First-principles data

DFT-PBEsol run on BNb2S [No. 194] finished: average DOS within approximately ±0.2 eV of the Fermi level = 0.342 states/eV per atom